Calculated properties

compound  symmetry  system  functional  remark  electron affinity [eV]
Hg2ZnS3  Cmc21  (010) surface, 10.5 Å film  HSE  -  4.45
BeZnS2  No. 33  (1 0 0) surface plane, 6.2 Å slab  HISS  -  2.52
Ni2Se3S  -  two-dimensional crystal  HISS  -  5.04
SrPdTe  No. 109  (1 1 0) surface plane, 4.7 Å slab  r2SCAN+rVV10  -  3.18
HfZrSSe3  No. 8  two-dimensional crystal, 2-layer-thick film  DFT-LDA  -  5.50
InAl2NP2  Imm2  (100) surface, 9.4 Å film  SG4  -  4.04
In4GaAs3Sb2  Cm  (010) surface, 8.7 Å film  GGA-PBEsol  -  3.90
MgCd2S2Se  Imm2  (100) surface, 10.4 Å film  DFT-LDA  -  4.48
YScCS  P63mc  (11-20) surface, 8.9 Å film  HSE  -  3.18
Mo4S5Se2Te  No. 6  two-dimensional crystal, 2-layer-thick film  HSE06+D3  doubtful  3.54
NbSn3S8  -  two-dimensional crystal  GGA-PBEsol  doubtful: the k-points may have missed a band edge, or a crossing of bands  5.68
KRhTe2  P-3m1  (10-10) surface, 17.7 Å film  GGA-PBEsol  -  3.72